compound  symmetry  case  functional  calculated height of the onset of absorption above the band gap with spin-orbit coupling [eV]  refractive index at 589 nm with spin-orbit coupling  birefringence at 589 nm with spin-orbit coupling
Sr2Sb2O2Se3  C2/c  gap: HSE06, wavelength: 589, thickness: 500  an independent-particle absorption spectrum with spin-orbit coupling (r2SCAN, with HSE06's shift)  0.06  4.02  2.411
NaSbSe2  C2/c, #15  gap: HSE06, wavelength: 589, thickness: 500  an independent-particle absorption spectrum with spin-orbit coupling (r2SCAN, with HSE06's shift)  0.30  3.71  0.806
KSbBr4  Pnna, #52  gap: HSE06, wavelength: 589, thickness: 500  an independent-particle absorption spectrum with spin-orbit coupling (r2SCAN, with HSE06's shift)  0.04  2.22  0.113